Computed values

silicon (100)-(2×1) with a single fluorine on each dimer atom, etch step (*Ge)(*Si)SiF2 + HF(g) → (*Si)SiF3 + *GeH (HF breaking the Si-Ge back bond; once the site has reacted with 1 F2; Ge in place of one of the site's Si neighbours), 1.18 nm² cell / transition-state theory on ωB97M-V//r2SCAN+rVV10 with a CCSD(T) cluster correction (remark: r2SCAN+rVV10 missed its lab check on barriers) / lg(r/s⁻¹) per free surface site at 25 °C, starting from the gas at a pressure of 1 Torr: -19.0 / lg(r/s⁻¹) per free surface site at 250 °C, starting from the gas at a pressure of 1 Torr: -9.7 / lg(r/s⁻¹) per free surface site at 600 °C, starting from the gas at a pressure of 1 Torr: -4.7 / log10 k (k in s⁻¹) at 25 °C, starting from the adsorbed state: -13.9 / log10 k (k in s⁻¹) at 250 °C, starting from the adsorbed state: -2.8 / log10 k (k in s⁻¹) at 600 °C, starting from the adsorbed state: 3.1
amorphous SiO2 with 1.4 × 10¹⁴ free OH groups/cm², etch step (*O)3Si(OH) + HF(g) → (*O)2SiF(OH) + *OH (HF breaking the Si-O back bond, with a neighbouring group of the surface as the proton's relay), at the Si that starts bonded to O at 1.62, O at 1.63, O at 1.65 and O at 1.66 Å, whose 1.63 Å bond breaks, 1.45 nm² cell / transition-state theory on RPBE//r2SCAN+rVV10 (remark: r2SCAN+rVV10 missed its lab check on barriers; one patch of a glass that a learned potential made; one site of one small amorphous model; other bonds change too; the surface is metastable, as it has a lower form) / log10 of the rate of passage through the TS in s⁻¹ per free site from the gas-phase reactant at 1 Torr and 25 °C: -24.5 / log10 of the rate of passage through the TS in s⁻¹ per free site from the gas-phase reactant at 1 Torr and 250 °C: -13.0 / log10 of the rate of passage through the TS in s⁻¹ per free site from the gas-phase reactant at 1 Torr and 600 °C: -7.0